Calculated properties

Compound  Space group  Case  Theory  Remark  Result
LuNi2B2C  I4/mmm  +1.5% biaxial strain in the (001) plane  CHGNet 0.3.0 (machine-learned potential)  -  volume 10.6 Å³ per atom
AuInClBr  Amm2  on the lattice of AgInClBr  rev-vdW-DF2  doubtful  density of states within about 0.2 eV of the Fermi level 0.222 states/eV per atom
GeSi3O8  P2/m  on the lattice of SnSi3O8  GGA-PBE  -  hole mass (harmonic mean over directions) 1.396 m_e; shear modulus (Hill average) 143.4 GPa; Young's modulus (Hill average) 335.7 GPa; Poisson's ratio (Hill average) 0.171; longitudinal speed of sound in a polycrystal 9.123 km/s
InAl<sub>2</sub>P<sub>3</sub>  Pmm2  +3% uniaxial strain along [010], other dimensions held  HSE06@PBE  -  calculated band gap 2.09 eV
LiHS  Pmc2<sub>1</sub>  -3% uniaxial strain along [010]  MACE-MPA-0 (machine-learned potential)  -  energy relative to the unstrained cell 1.646 meV/atom; uniaxial stress, positive in tension -1.125 GPa
TiCoTe<sub>4</sub>  P2/m  -  BLYP  doubtful: it includes the strain energy of another functional's geometry  energy of formation -0.23 eV per atom
AgCuIn<sub>4</sub>  I422  +1% uniaxial strain along [001]  GGA-PBEsol  without LO-TO splitting  top optical phonon 184 cm⁻¹
LiAuS<sub>2</sub>  Pnnm  -  LDA  -  volume 18.0 Å³ per atom
VMoS<sub>3</sub>Se  -  2D sheet  GGA-PBEsol  doubtful  work function 5.89 eV
Mn<sub>2</sub>Rh<sub>3</sub>Au<sub>3</sub>  P-4m2  -  GGA-PBEsol  -  density of states within about 0.2 eV of the Fermi level 1.012 states/eV per atom; spin polarisation near the Fermi level 34.60 %; largest spin moment on one atom 3.792 μB
Mn<sub>2</sub>NiNb<sub>2</sub>O<sub>8</sub>  C2/c  -  PBE+U  -  lattice constant a 19.20 Å; lattice constant b 6.112 Å; lattice constant c 5.277 Å; β of the conventional cell 90.30 °
KAsSiO  R3m  -  MACE-MPA-0 (machine-learned potential)  doubtful: it relaxed to a cell whose proportions differ from the given one's by over 8%; without LO-TO splitting  top optical phonon 1082 cm⁻¹